Simulation summary

1. AuV6(10-10) [R-3, rhombohedral], 16.1 Å film: HSE (remark: doubtful: it includes the strain energy of another functional's geometry) γ_surf 2.5 J/m2
2. CuAgY(110) [I4mm, tetragonal], 5.0 Å film: HSE calculated energy gap 0.0 eV
3. ZnTlLiSe2 [P3m1, trigonal]: LDA calculated maximum bandgap in the neighbourhood of the Fermi energy 0.554 eV, calculated E_LUMO − E_HOMO 0.554 eV
4. SnIrTiLi [F-43m, cubic]: r²SCANh optical absorption threshold at 10 per micron 2.313 eV, R(589 nm) 44.61 %, refractive index at a wavelength of 589 nm 5.022, k at 589 nm 0.007, refractive index at a wavelength of 193 nm 2.487, k at 193 nm 2.343
5. Ru3Nb2Ti(11-20) [P-3m1, trigonal], 8.8 Å film: r²SCAN+SOC workfunction 4.5 eV
6. Ra2SrPtO6 [Fm-3m], (110) surface, 9.1 Å film: HSE (remark: doubtful: it includes the strain energy of another functional's geometry) γ_surf 0.7 J/m2
7. HfGeTe [P4/nmm], (100) surface, 5.8 Å film: rev-vdW-DF2 density of electronic states g(E) within roughly 0.2 eV on either side of the Fermi level 0.748 states/eV per atom
8. ZnNi2La2 [C2/m, monoclinic]: OFR2 volume per atom 20 Å^3/atom
9. AuPdTi [I4mm, tetragonal]: GGA-PBEsol formation energy per atom -0.6 eV per atom
10. GeSi5 [P-6m2, hexagonal], point defect O_i⁰, 48-atom cell: HSE largest displacement magnitude among host-lattice atoms 0.360 angstrom
11. SnClI [Pnma], neutral Sn-on-Cl antisite, 24-atom cell: rev-vdW-DF2 (remark: doubtful) net spin magnetisation per cell 0.332 μ_B, largest atomic spin magnetic moment 0.062 μ_B
12. Al3Au2Y3 [P-62m, hexagonal], point defect Pt_Au, 25% Pt: revTPSS density of electronic states g(E) within roughly 0.4 eV on either side of the Fermi level 0.649 states/eV per atom
13. C15 Cr2Nb, point defect Hf_Nb, 1 in 8: r²SCAN a 6.930 angstrom, mean dopant–neighbour distance over the 16 closest atoms 2.913 angstrom, atomic volume change ΔΩ/Ω0 0.734 %
14. LiLuSTe [P3m1], (11-20) surface, 12.2 Å film: GGA-PBEsol valence band maximum below the vacuum level 5.1 eV
15. SnCdSe2 [P4/mmm], (110) surface, 8.7 Å film: GGA-PBEsol calculated energy gap 0.0 eV
16. ZnAgMg2Ba(100) [I4mm, tetragonal], 9.1 Å film: r²SCAN+SOC workfunction 3.1 eV
17. SnCoMn2(110) [F-43m, cubic], 6.3 Å film: optPBE-vdW (remark: doubtful: the cells may be in different spin or electronic states, so their differences needn't come from the stated change) net magnetic moment μ 1.9 Bohr magnetons per atom
18. Hf8Ti [P6/mmm, hexagonal]: r²SCAN+rVV10 calculated energy gap 0.0 eV
19. Al2S3(100) [C2/m, monoclinic], 14.9 Å film: TM valence band maximum below the vacuum level 6.2 eV
20. SnCdK2 [Cmcm, orthorhombic]: HSE calculated maximum bandgap in the neighbourhood of the Fermi energy 0.302 eV, calculated E_LUMO − E_HOMO 0.302 eV
21. HgAg2SiS4 [I-42m, tetragonal]: PET-OMAD-S (machine-learned potential) elastic tensor component C44 23.48 GPa, Poisson's ratio (Voigt–Reuss–Hill average) 0.369, speed of sound (longitudinal, polycrystalline) 4.060 km s⁻¹, isotropic aggregate VS 1.852 km s⁻¹, θD^el 222.9 K
22. Zn5Mg2O7 [C2/m, monoclinic], point defect In_Zn (site 1 of 3), 1 in 15: optB88-vdW (remark: doubtful: it includes the strain energy of another functional's geometry) substitutional energy 1.4 eV
23. Nb2HfC3 [P-3m1, trigonal], point defect Mo_Nb, 1 in 8: r²SCAN+SOC substitutional energy 1.5 eV
24. Y8CN3 [R-3m], Hf substituting for Y (next to 3 N), 1 in 32: GGA-PBEsol density of electronic states g(E) within roughly 0.4 eV on either side of the Fermi level 0.803 states/eV per atom
25. InZn2La2(100) [P4/mbm, tetragonal], 14.4 Å film: HSE workfunction 2.7 eV
26. Ba2MgAg3Sn4 [P-4m2], neutral Ag vacancy (5-fold site), 30-atom cell: r²SCAN+SOC density of electronic states g(E) within roughly 0.4 eV on either side of the Fermi level 0.449 states/eV per atom
27. Re2K4OCl10 [Fmmm, orthorhombic]: HSE (remark: not the ground state) calculated E_LUMO − E_HOMO 1.167 eV
28. Na3AlF6 [P21/c], Pb substituting for Al, 1 in 4: GGA-PBEsol (remark: doubtful: two programs disagree under PBEsol) substitutional energy 7.5 eV
29. CoFe2(110) [I4/mmm, tetragonal], 5.9 Å film: SevenNet-l3i5 (machine-learned potential) γ_surf 3.1 J/m2
30. AlCo2Ir2Ti2Mg [P-4m2, tetragonal], point defect Zn_Al, 1 in 4: r²SCAN+rVV10 density of electronic states g(E) within roughly 0.4 eV on either side of the Fermi level 0.330 states/eV per atom, spin polarisation of the electronic states near the Fermi level 51.20 %, net spin magnetisation per cell 3.156 μ_B, largest atomic spin magnetic moment 1.064 μ_B
31. GaNi2Pt(100) [I-4m2, tetragonal], 3.7 Å film: r²SCAN workfunction 4.9 eV
32. Ti4N2AsSb [P-6m2, hexagonal]: LDA density of electronic states g(E) within roughly 0.4 eV on either side of the Fermi level 0.521 states/eV per atom